Formula, Space group, System, Method, Remark, Result
reaction Ti(N(CH3)2)2(Cp)* → Ti(N(CH3)2)(Cp)* + N(CH3)2* on Si-terminated C54-TiSi2(111), -, -, r2SCAN+rVV10//rev-vdW-DF2, the same calculation in rev-vdW-DF2 missed its lab check, activation barrier from the adsorbed reactant 0.37 eV
HfZrO4, "Pc, monoclinic", "zirconium–oxygen divacancy (V_Zr–V_O), polar orthorhombic phase, Hf and Zr in alternate (001) planes, charge -1, spin 1/2, on the O site with 1 Hf and 2 Zr at a mean 2.11 Å, about C1 symmetry, nucleus: O with 2 Hf at 2.04 to 2.14 Å and 1 Zr at 2.07 Å, 2.73 Å from the atom with the most spin", HSE, this charge is never the stable one, net p spin on the atom (in its PAW sphere) 0.013 electrons
tetragonal (P42/nmc) HfO2 with Ce on 6.25% of the cation sites, -, "stress-free, one quasi-random Hf30Ce2O64 cell", DFT-LDA, not checked against measurements, mean optical permittivity 5.41
"the first transition state in the aqueous cleavage of the Zn-O bond of Zn(OH)(H2O)2-OSn(OH)3 (a cluster model of an oxide of In, Ga, Zn or Sn, such as IGZO or ITO) by HF2⁻", -, "3 further explicit waters, etchant at 1 mol/L, a path on which the metal first binds the new group; at this point: Zn-F forms", B3LYP-D4/C-PCM, -, Zn-O distance (bond to the leaving group) 1.967 Å; magnitude of the imaginary frequency 109 cm-1; Zn-F distance (forming bond) 2.557 Å; angle between the forming bond and the bond to the leaving group 82 degrees
gas-phase dissociative ionization e⁻ + HfCl3(NHMe) → HfCl3⁺ + NHMe + 2 e⁻, -, -, CCSD(T)//ωB97X-D3(BJ), not checked against measurements, thermochemical threshold energy at 0 K 12.24 eV
V_O + N near the interface of a-HfO2 on a-InGa3Zn2O8, -, "z = 0.1 Å into amorphous HfO2, with z = 0 at interface 2", HSE, one site in one model; the defect moves or rebonds away from this site; a lower structure may be missing; includes a wider rearrangement of the stack; its depth differs with its charge; not checked against measurements, binding energy (positive if bound) relative to a free N atom (Fermi level at the VBM of amorphous InGa3Zn2O8) 5.84 eV; binding energy (positive if bound) relative to a free N atom (Fermi level at mid-gap of amorphous InGa3Zn2O8) 2.98 eV
LuPd2Si, "Pnma, orthorhombic", "structure relaxed with r2SCAN, axes chosen so that a > b > c", LAK + Boltzmann transport with a constant mean free path, the same calculation in r2SCAN missed its lab check; so anisotropic that a polycrystal's value can lie far from the mean, apparent carrier density from the size of the mean Hall coefficient at 295 K 1.68 ×10²² cm⁻³; Hall mobility at 295 K per nm of mean free path 1.31 cm²/(V s)
Sr-site-substituted SrTiO3 in the perovskite structure (2 Ba per 8 f.u.), -, "Cm structure, one quasi-random supercell, no external stress, pseudo-cubic axes a, b, c from shortest to longest", GGA-PBEsol, not checked against measurements, lattice constant a 3.909 Å; lattice constant b 3.921 Å; lattice constant c 3.921 Å; volume per formula unit 60.11 Å³; mean bond angle at the anions that join octahedra 174.8 degrees; largest deviation of a cell angle from 90° 0.1 degrees